With RPBE on rescaled r2SCAN geometries, we obtain for one additional N atom incorporated in an amorphous Ta36Si14N50 matrix (one simulation box, energy maximum along the lowest-barrier percolating route, surrounded by Ta at 1.89, 1.99 and 2.23 Å, before zero-point correction) (remark: not checked against measurements; a saddle's energy may be too low, if the glass itself settled; exchange with the host's own atoms wasn't searched, and may be easier; for H in metallic glasses such barriers are mostly above the measured ones; a learned potential made the glass) an activation energy of permeation (per atom, from N2 gas) of 1.69 eV.
With harmonic transition-state theory on rev-vdW-DF2, we obtain for the reaction Ru(EtCp)(dmpd)* + O* → Ru(CH3C(CH)CHC(CH2)CH3)(EtCp)* + OH* on Ru(0001) (dmpd: 2,4-dimethylpentadienyl) (remark: this method missed its lab check on barriers; an adsorbed state has a lower form, perhaps behind a barrier) a log10 of the forward rate constant in s⁻¹ (200 °C, per site at unit coverages) of 2.6, a log10 of the forward rate constant in s⁻¹ (300 °C, per site at unit coverages) of 4.4 and a log10 of the forward rate constant in s⁻¹ (400 °C, per site at unit coverages) of 5.8.